Computed values

orthorhombic MnFe₃Ni₃Co in Pmm2, at 9 GPa; r2SCAN meta-GGA; net magnetization 1.97 μB per atom
Rb2MgCoF6 in P4/mmm; PBE+U; net magnetization 0.00 μB per atom
hexagonal PdCo₃ in P6̄m2; GGA-PBE; net magnetization 1.38 μB per atom
orthorhombic MnFeF₄ in Cmmm; LDA+U; net magnetization 0.17 μB per atom
tetragonal FeCo₆Pt₇ in P4/mmm, at 5 GPa; GGA-PBE; net magnetization 1.22 μB per atom
rutile vanadium dioxide; GGA-PBEsol; net magnetization 0.33 μB per atom
tetragonal Fe₃Pt₂ in P4/mmm; WC; net magnetization 1.83 μB per atom
monoclinic Fe₅Pt₂Ni₃ in P2/m, at 8 GPa; GGA-PBE; net magnetization 1.57 μB per atom
tetragonal NdY₂O₄Cl in P4/mmm; GGA-PBE; net magnetization 0.37 μB per atom
monoclinic CoCu₃ in C2/m; GGA-PBEsol; net magnetization 0.34 μB per atom
tetragonal cobalt (Co) in I4/mmm; AM05; net magnetization 1.74 μB per atom [measured: Co (P63/mmc): saturation moment per atom = 1.716 μB (extrapolated to 0 K)]
tetragonal AgCrF₃ in I4/mcm, spins alternating (101) planes; PBE+U; net magnetization 0.02 μB per atom
hexagonal CaLi₉Co₂ in P6/mmm; LAK; net magnetization 0.30 μB per atom
tetragonal BaCrSb₂ in I4/mmm, at 6 GPa; r2SCAN meta-GGA; net magnetization 0.00 μB per atom
hexagonal Hf₉W₄Co in P6₃/mmc; GGA-PBE; net magnetization 0.00 μB per atom
stannite copper manganese tin selenide in I4̄2m, +5.4% shear strain between [001] and [100]; GGA-PBE; net magnetization 0.59 μB per atom
2H-barium manganite in P6₃/mmc; DFT-LDA; net magnetization 0.48 μB per atom
orthorhombic GdRuGe in Pnma; PBE+U; net magnetization 2.42 μB per atom
cubic SRO, at 3 GPa; PW91 (remark: not the ground state); net magnetization 0.36 μB per atom [measured: SrRuO3 (orthorhombic) at ambient pressure: saturation moment per atom = 0.28 μB (low temperature)]
PbTi2ZrO6 in R32; GGA-PBEsol; net magnetization 0.17 μB per atom
tetragonal Fe₅Pd₄Pt in P4/mmm, on the lattice of Fe5Co4Pt; GGA-PBEsol; net magnetization 1.61 μB per atom
rhombohedral Ca₃Ni₂O₆ in R3̄c; r2SCAN meta-GGA; net magnetization 0.18 μB per atom
NaLaFeTaO6 in F-43m; RPBE; net magnetization 0.10 μB per atom
rhombohedral MnRu₃ in R3̄m; GGA-PBE (remark: not the ground state); net magnetization 1.04 μB per atom
CoCrCl₆, ultrathin sheet, on the lattice of TiCrCl6; GGA-PBE; net magnetization 0.38 μB per atom
trigonal RuNi in P3m1; DFT-LDA; net magnetization 0.00 μB per atom
rhombohedral RhCo in R3̄m, at 3 GPa; DFT-LDA; net magnetization 0.65 μB per atom
monoclinic sodium iridate (Na₂IrO₃) in C2/m; GGA-PBE; net magnetization 0.17 μB per atom
orthorhombic TaTi₂VO₈ in Pmmm, on the lattice of TaTi2NbO8; SCAN; net magnetization 0.16 μB per atom
monoclinic VPtTe₄ in P2/m, at 8 GPa; DFT-LDA; net magnetization 0.19 μB per atom
cubic LaScFe₄ in F4̄3m, +3% uniaxial strain along [001]; RPBE; net magnetization 1.26 μB per atom
orthorhombic CsCrFe₄O₇ in Cmc2₁; PBE+U; net magnetization 0.23 μB per atom